Simulation summary

PBEsol predicts that Cl impurity at the bcc-Mo Σ19(116)[1$\bar{1}$0] STGB (Γ = 1/0.61 atoms/nm²) (remark: the same calculation in r2SCAN missed its lab check) has a segregation energy at the most stable site, relative to a substitutional site in bulk Mo (negative = favorable segregation) of -2.92 eV.